Computed values

In<sub>2</sub>GaI<sub>3</sub> [Immm] was studied in r2SCAN+rVV10, where its mean Bader basin volume (In) equals 31.5 Å³, its mean Bader basin volume (Ga) equals 25.4 Å³ and its mean Bader basin volume (I) equals 47.6 Å³.
Within DFT (r2SCAN), ZrRh<sub>5</sub>P [P4/mmm] is found to have a bulk modulus of 234 GPa.
Sr<sub>3</sub>CaPu<sub>2</sub>N<sub>6</sub> [C2/m] was studied in DFT (r2SCAN), where its electron mass (at 3° from a) equals 4.5 m_e, its electron mass (along b) equals 5.9 m_e and its electron mass (at 3° from the normal to the ab plane) equals 7.0 m_e.
Na<sub>3</sub>AuS<sub>2</sub> [R-3c] was studied in DFT (r2SCAN), where its bulk over shear modulus equals 2.03, its longitudinal sound speed equals 3.61 km/s, its transverse sound speed equals 1.97 km/s, its mean sound speed equals 2.20 km/s, its Debye temperature equals 230 K and its minimum lattice thermal conductivity equals 0.52 W/(m K).